Crystal  Case  Theory  Remark  Chemical shift of the O K absorption edge onset vs. the same atom with the defect absent [eV]  Change in oxygen K-edge X-ray absorption centroid energy from that of the same atom without the defect [eV]
amorphous InGaZnO$_4$  O atom (neighbours Ga at 1.87 Å (which has 4 O), Ga at 1.92 Å (4 O), In at 2.11 Å (5 O); 2.56 Å from the defect) at an O vacancy (charge +2; the missing O was bonded to 2 In and 2 Ga; nearest metals Ga at 2.2 Å, In at 2.3 Å, Ga at 2.3 Å, In at 2.7 Å and Zn at 3.0 Å)  LAK with a full core hole on r2SCAN geometries  such values missed their lab check; a learned potential made the glass; includes a lasting rearrangement of the glass  -0.25  -0.08
non-crystalline In-Ga oxide of metal composition In:Ga = 1:1  O atom (of a hydroxyl; neighbours In at 2.18 Å (which has 6 O), In at 2.22 Å (6 O), In at 2.38 Å (7 O); H at 0.980 Å; 0.98 Å from the defect) at interstitial H (charge +1; as a hydroxyl; nearest metals In at 2.6 Å, In at 2.7 Å, In at 2.7 Å, In at 3.0 Å and Ga at 3.0 Å)  LAK with a full core hole on r2SCAN geometries  such values missed their lab check; a learned potential made the glass; includes a lasting rearrangement of the glass  2.17  1.22
a-InGaZnO (In:Ga:Zn = 1:3:2)  O atom (neighbours Ga at 1.85 Å (which has 4 O), Ga at 1.88 Å (4 O), In at 2.12 Å (5 O); 2.57 Å from the defect) at an O vacancy (charge 0; the missing O was bonded to 1 In, 1 Ga and 1 Zn; nearest metals Zn at 1.5 Å, Ga at 1.6 Å, In at 2.5 Å, Ga at 3.1 Å and Ga at 3.1 Å)  r2SCAN with a full core hole  such values missed their lab check; a learned potential made the glass  -0.39  -0.08
non-crystalline In-Zn oxide of metal composition In:Zn = 1:3  O atom (neighbours Zn at 1.98 Å (which has 4 O), In at 2.06 Å (5 O), Zn at 2.07 Å (4 O), In at 2.17 Å (5 O); 3.47 Å from the defect) at an O vacancy (charge +2; the missing O was bonded to 1 In and 3 Zn; nearest metals Zn at 1.7 Å, In at 2.0 Å, Zn at 2.6 Å, Zn at 3.1 Å and Zn at 3.2 Å)  r2SCAN with a full core hole  such values missed their lab check; a learned potential made the glass  -0.29  0.28
a-InGaZnO (In:Ga:Zn = 1:1:2)  O atom (neighbours Zn at 1.94 Å (which has 3 O), Zn at 1.96 Å (4 O), Zn at 2.11 Å (4 O), Zn at 2.26 Å (4 O); 2.72 Å from the defect) at an O vacancy (charge 0; the missing O was bonded to 1 In, 1 Ga and 2 Zn; nearest metals Ga at 1.7 Å, Zn at 1.7 Å, In at 1.8 Å, Zn at 2.3 Å and In at 3.4 Å)  r2SCAN with a full core hole  such values missed their lab check; a learned potential made the glass  -0.12  -0.24
a-InGaZnO (In:Ga:Zn = 4:1:1)  O atom (neighbours In at 2.10 Å (which has 5 O), In at 2.12 Å (5 O), In at 2.12 Å (5 O), In at 2.52 Å (6 O); 2.74 Å from the defect) at an O vacancy (charge +2; the missing O was bonded to 3 In and 1 Zn; nearest metals In at 2.3 Å, In at 2.4 Å, In at 2.4 Å, Zn at 2.7 Å and Ga at 3.6 Å)  r2SCAN with a full core hole  such values missed their lab check; a learned potential made the glass; includes a lasting rearrangement of the glass  -0.21  0.03
a-InGaZnO (In:Ga:Zn = 5:1:6)  O atom (of a hydroxyl; neighbours Zn at 2.12 Å (which has 4 O), Zn at 2.18 Å (4 O), In at 2.22 Å (5 O); H at 0.972 Å; 0.97 Å from the defect) at interstitial H (charge +1; as a hydroxyl; nearest metals Zn at 2.5 Å, Zn at 2.6 Å, In at 2.7 Å, In at 3.0 Å and Zn at 3.3 Å)  r2SCAN with a full core hole  such values missed their lab check; a learned potential made the glass  1.73  0.62
amorphous Ga2O3  O atom (neighbours Ga at 1.89 Å (which has 5 O), Ga at 1.90 Å (4 O), Ga at 1.93 Å (4 O); 3.84 Å from the defect) at an O vacancy (charge +2; the missing O was bonded to 3 Ga; nearest metals Ga at 1.7 Å, Ga at 2.0 Å, Ga at 2.0 Å, Ga at 3.0 Å and Ga at 3.5 Å)  r2SCAN with a full core hole  such values missed their lab check; a learned potential made the glass; includes a lasting rearrangement of the glass  0.34  -0.47
non-crystalline In-Zn oxide of metal composition In:Zn = 1:1  O atom (neighbours Zn at 1.85 Å (which has 4 O), In at 2.13 Å (6 O), In at 2.19 Å (6 O); 3.82 Å from the defect) at an O vacancy (charge 0; the missing O was bonded to 4 In; nearest metals In at 1.7 Å, In at 2.2 Å, In at 2.3 Å, In at 2.6 Å and Zn at 3.1 Å)  r2SCAN with a full core hole  such values missed their lab check; a learned potential made the glass; includes a lasting rearrangement of the glass  -0.11  0.34
a-InGaZnO (In:Ga:Zn = 5:1:3)  O atom (neighbours In at 2.04 Å (which has 5 O), In at 2.04 Å (5 O), In at 2.13 Å (6 O); 2.35 Å from the defect) at an O vacancy (charge +2; the missing O was bonded to 3 In and 1 Zn; nearest metals In at 2.3 Å, In at 2.7 Å, Zn at 2.7 Å, In at 2.8 Å and In at 3.4 Å)  r2SCAN with a full core hole  such values missed their lab check; a learned potential made the glass; includes a lasting rearrangement of the glass  -0.38  0.34